DFT results

rhombohedral Ti2Co2Sn (space group R-3m) | r²SCAN | principal EFG component Vzz at the Ti site 1.17 ×10²¹ V/m² | titanium electric field gradient (EFG) asymmetry parameter 0.00 | magnitude of the Ti quadrupole coupling constant 6.96 MHz | maximum titanium nuclear quadrupole resonance (NQR) frequency 1.49 MHz | principal EFG component Vzz at the Co site -0.40 ×10²¹ V/m² | cobalt electric field gradient (EFG) asymmetry parameter 0.00
monoclinic Ba6AgO2 (space group C2/c) | r2SCAN+rVV10 | K 12.7 GPa
Ba2SrCu (space group Cmcm) | r2SCAN+rVV10 | D(EF) 0.93 per eV per atom
monoclinic Bi3WO7 (space group C2) | r2SCAN+U | mass density 9.38 g cm⁻³